Simulation summary

formula & space group & case & method & remark & E$_{form}$ [eV] \\
\hline
W2TiVO8 & Imm2 & neutral O vacancy (site 2 of 4), 36-atom cell, from the pure elements & DFT (PBEsol) & doubtful: the cell isn't fully relaxed & 5.15 \\
InAl3P2As2 & Amm2 & neutral Al vacancy (site 1 of 2), 32-atom cell, from the pure elements & PET-OMat-S (machine-learned potential) & - & 3.08 \\
SrPt$_3$P & Pm, no. 6 & neutral P vacancy (V$_{\mathrm{P}}$), 30-site supercell, all Δμ = 0 relative to the elemental phases & DFT (r2SCAN) & - & 2.42 \\
Pb$_7$S$_5$Se$_2$ & I4/mmm, no. 139 & neutral S vacancy (V$_{\mathrm{S}}$) (site 3 of 3), 28-site supercell, all Δμ = 0 relative to the elemental phases & DFT (PBEsol) & - & 2.12 \\
Ba3In2O4S2 & I4/mmm & neutral S vacancy, 33-atom cell, from the pure elements & DFT (PBEsol) & - & 2.27 \\
C15 HfCr$_2$ & - & neutral Cr vacancy (V$_{\mathrm{Cr}}$), 24-atom simulation cell, Hf-rich chemical potentials & mBEEF & - & 3.54 \\
Ba2Ag4Zn3Ga & P-4m2 & neutral Ag vacancy (site 2 of 3), 30-atom cell, from the pure elements & DFT (PBEsol) & - & 0.62 \\
CaSc2SiN4 & Cmcm & neutral Ca vacancy, 48-atom cell, from the pure elements & hybrid DFT (HSE06) & doubtful: it includes the strain energy of another functional's geometry & 6.84 \\